Calculated properties

## gallium mononitride (GaN), Mn(Ga)–S(N) complex, charge +1, spin 2, about Cs symmetry, nucleus: Ga with 4 N at 1.93 to 1.96 Å, 3.28 Å from the atom with the most spin, mean of 2 alike
PBEsol on HSE06 geometries results
remark: the isotropic part lacks core polarization
⁶⁹Ga isotropic hyperfine coupling: 21.4 MHz
axial hyperfine coupling constant b of ⁶⁹Ga (with A∥ = a + 2b): 1.25 MHz

## the aqueous oxidation of the Si-Si bond of Si(OH)-Si at a corner of a ten-atom cage cut from silicon and capped with H, as on a (111) face (a cluster model of silicon) by H2O2 with NH3, 3 further explicit waters, etchant at 1 mol/L, its parts already together, an alternative to the lowest path found, multistep oxidation
ωB97M-V/SMD//B3LYP-D4 results
remark: this method missed its lab check
maximum Gibbs energy rise from the reactants or any minimum to a later transition state at 25 °C: 66.4 kJ mol⁻¹

## zinc monoxide (ZnO), Cr(Zn) defect, defect conc. 1E20/cm3, q = +2, 2 unpaired e⁻, excl. free-carrier scattering
HSE06 (partly with r2SCAN force constants) + T-matrix and Boltzmann transport results
remark: the same calculation in r2SCAN missed its lab check on dopants that give free carriers; leaves out scattering by the defect's spin or reorientation
average mass-only phonon-defect scattering rate at 1.5 THz: 0.034 ns⁻¹
average mass-only phonon-defect scattering rate at 2 THz: 0.12 ns⁻¹
average mass-only phonon-defect scattering rate at 3 THz: 1.4 ns⁻¹
average mass-only phonon-defect scattering rate at 4 THz: 3.5 ns⁻¹

## nickel monosilicide (NiSi) [Pnma, #62], osmium impurity atoms dissolved, chemical-potential range limited by precipitation of the pure elements or by vacancies forming spontaneously, without other compounds as competing phases
PBEsol on r2SCAN geometries results
remark: not checked against measurements
activation energy for interstitial diffusion at equilibrium under Ni-rich conditions, referenced to the most stable site: 3.88 eV
activation energy for interstitial diffusion at equilibrium under Si-rich conditions, referenced to the most stable site: 5.06 eV